Computed values

Compound	Symmetry	Case	Functional	Remark	Result
CdSe	P6$_3$mc	wurtzite phase, under uniaxial tensile stress in the [2$\bar{1}$$\bar{1}$0] direction	HSE06 on r²SCAN geometries	the same calculation in r2SCAN missed its lab check	tensile σ$_{ideal}$ (estimated at r2SCAN ε$_{peak}$) 6.46 GPa
the Σ3 (111)[1-10] symmetric tilt grain boundary in CsCl-type RhAl	-	pulled along its normal at 0 K with the lateral lattice held, 28-site bicrystal 4.2 Å across at its narrowest with boundaries 12 Å apart, 450 eV cutoff	DFT-PBEsol	not checked against measurements; usually a few % past an instability	theoretical tensile strength (peak normal stress) 21.2 GPa
W	Im$\bar{3}$m	ordered alloy with Ru substituting for 1 of 16 W atoms, W$_{15}$Ru (Pm-3m), neutral cell, [100] uniaxial tension with lateral and shear stresses relaxed	DFT (r2SCAN)	not checked against measurements; earlier instabilities weren't tested	theoretical tensile strength, taken at the first true-stress peak 28.5 GPa; critical engineering strain ε$_c$ at peak tensile stress 13.4 %; change in ideal tensile strength relative to the pure host -11.9 %
SiO$_2$	P4$_2$/mnm	rutile type, tensile loading in the [110] direction, transverse and shear stresses relaxed	DFT-PBEsol	the same calculation in r2SCAN missed its lab check; in r2SCAN an instability sets in before the peak	theoretical tensile strength, taken at the first true-stress peak 34.5 GPa